Computed values

When TlHF₂ in R3̄m is calculated with hybrid DFT (HSE06), the formation energy is -1.79 eV/atom.

When HgCd₂Mg₃Se₆ in P3m1 is calculated with DFT (r2SCAN), the formation energy is -1.02 eV/atom.

When VW3Se5Te3 in P3m1 is calculated with DFT-LDA (remark: doubtful), the formation energy is -0.27 eV/atom.

When Sn2VSe4Te2 in P3m1 is calculated with r2SCAN+D3(BJ) (remark: doubtful: it includes the strain energy of another functional's geometry), the formation energy is -0.19 eV/atom.

We ran MS-PBEl on SnAl₂GaRhSc₃Ge in Ima2 (remark: doubtful: it includes the strain energy of another functional's geometry) and found that its formation energy is -0.80 eV/atom.

We ran DFT (r2SCAN) on Cu₄LiCo₇ in Pmm2 (remark: doubtful: it includes the strain energy of another functional's geometry) and found that its formation energy is 0.11 eV/atom.

When Hg₇Pt in Fm3̄m is calculated with vdW-DF-cx (remark: doubtful: it includes the strain energy of another functional's geometry), the formation energy is 0.14 eV/atom.

We ran vdW-DF-cx on InAu₆La₂ in Fm3̄m (remark: doubtful: it includes the strain energy of another functional's geometry) and found that its formation energy is -0.48 eV/atom.